First-principles data

| Formula | Symmetry | Case | Method | Result |
|---|---|---|---|---|
| Co5Ga6 | C2/m | - | HSE12s | N(E) within ~0.4 eV of E$_{F}$ 0.278 states/eV per atom |
| IrAu$_{2}$Zn$_{5}$ intermetallic | C2/m, No. 12 | neutral vacancy on the Zn sublattice (next to 4 Ir and 8 Zn), 32-atom cell | r2SCAN meta-GGA | N(E) within ~0.4 eV of E$_{F}$ 0.256 states/eV per atom |
| palladium tin antimonide (Pd$_{2}$Sn$_{4}$Sb) | R$\bar{3}$m, No. 166 | neutral Sn-on-Sb antisite, 28-atom cell | OFR2 | N(E) within ~0.4 eV of E$_{F}$ 0.455 states/eV per atom |
| MoFeRhNi intermetallic | I$\bar{4}$m2, No. 119 | - | DFT (PBEsol) | N(E) within ~0.4 eV of E$_{F}$ 0.850 states/eV per atom; spin polarisation near the Fermi level -18.29 %; maximum atom-resolved spin moment 2.210 Bohr magnetons |
| HfZr2Se3Te3 | P3m1 | - | r2SCAN meta-GGA | N(E) within ~0.4 eV of E$_{F}$ 0.204 states/eV per atom |
| TiPt$_{2}$Ga intermetallic | Pmmn, No. 59 | neutral Ti-on-Pt antisite, 32-atom cell | DFT (PBEsol) | N(E) within ~0.4 eV of E$_{F}$ 0.622 states/eV per atom |
| Ir$_{2}$NiGa intermetallic | Fm$\bar{3}$m, No. 225 | - | r2SCAN meta-GGA | N(E) within ~0.4 eV of E$_{F}$ 0.648 states/eV per atom; spin polarisation near the Fermi level -54.16 %; maximum atom-resolved spin moment 1.072 Bohr magnetons |
| Ca$_{3}$La$_{2}$ intermetallic | R$\bar{3}$m, No. 166 | neutral La-on-Ca antisite (next to 12 Ca), 35-atom cell | HSE06 hybrid DFT | N(E) within ~0.4 eV of E$_{F}$ 1.049 states/eV per atom |
| MgSc$_{2}$In intermetallic | Pmmm, No. 47 | neutral vacancy on the Sc sublattice, 32-atom cell | r²SCAN+SOC | N(E) within ~0.4 eV of E$_{F}$ 0.854 states/eV per atom |
| Ti$_{4}$C$_{3}$O | Cmmm, No. 65 | - | DFT-LDA | N(E) within ~0.4 eV of E$_{F}$ 0.329 states/eV per atom |
| HfTe | P4/nmm | - | rVV10 | N(E) within ~0.4 eV of E$_{F}$ 0.726 states/eV per atom |
| Ru2Al3 | I4/mmm | As substituting for Ru, 25% As | HSE06 hybrid DFT | N(E) within ~0.4 eV of E$_{F}$ 0.160 states/eV per atom |
| titanium tin platinum sulfide (TiSn$_{2}$PtS$_{8}$) | P2/m, No. 10 | neutral vacancy on the S sublattice (next to 1 Pt and 2 Sn), 24-atom cell | DFT-LDA | N(E) within ~0.4 eV of E$_{F}$ 0.253 states/eV per atom |
| calcium palladium antimonide (Ca$_{2}$Pd$_{6}$Sb) | C2/m, No. 12 | - | DFT (PBEsol) | N(E) within ~0.4 eV of E$_{F}$ 0.465 states/eV per atom |
| scandium indium tin carbide (Sc$_{4}$InSnC$_{2}$) | P$\bar{6}$m2, No. 187 | La-on-Sc substitution (site 1 of 2), 1 in 16 | DFT (PBEsol) | N(E) within ~0.4 eV of E$_{F}$ 0.518 states/eV per atom |
| Sc$_{3}$VRu$_{4}$ intermetallic | R$\bar{3}$m, No. 166 | W-on-vanadium substitution, 1 in 4 | r2SCAN meta-GGA | N(E) within ~0.4 eV of E$_{F}$ 0.528 states/eV per atom |